When the reaction Si-H* + MoCl5 → Si-Cl* + MoHCl4 (ligand's swap with surface hydrogen) on Si(100)-(2×1), with one H on each dimer atom (1.18 nm² cell) is calculated with transition-state theory on rev-vdW-DF2//r²SCAN+rVV10 (remark: not checked against measurements), the lg(k/s⁻¹), adsorbed state → TS, at 300 °C is 6.6 and the lg(k/s⁻¹), adsorbed state → TS, at 400 °C is 7.4.